{"formula": "MgZnAl", "sg": "#189", "xc": "r2SCAN", "single-crystal elastic constant C11 [GPa]": 106, "single-crystal elastic constant C12 [GPa]": 58.0, "single-crystal elastic constant C13 [GPa]": 45.6, "single-crystal elastic constant C33 [GPa]": 104, "single-crystal elastic constant C44 [GPa]": 38.7}
{"formula": "Np(PO₄)F", "sg": "#14", "xc": "r2SCAN", "single-crystal elastic constant C11 [GPa]": 267, "single-crystal elastic constant C12 [GPa]": 83.1, "single-crystal elastic constant C13 [GPa]": 44.6, "single-crystal elastic constant C22 [GPa]": 221, "single-crystal elastic constant C23 [GPa]": 82.2, "single-crystal elastic constant C33 [GPa]": 212}
{"formula": "SrRhPdP₂", "sg": "#119", "xc": "r2SCAN", "single-crystal elastic constant C11 [GPa]": 173, "single-crystal elastic constant C12 [GPa]": 81.5, "single-crystal elastic constant C13 [GPa]": 89.4, "single-crystal elastic constant C33 [GPa]": 208, "single-crystal elastic constant C44 [GPa]": 70.4, "single-crystal elastic constant C66 [GPa]": 6.6}
{"formula": "RhAgZn6", "sg": "Pmm2", "xc": "r2SCAN", "single-crystal elastic constant C44 [GPa]": 26.3, "single-crystal elastic constant C55 [GPa]": 52.2, "single-crystal elastic constant C66 [GPa]": 34.4}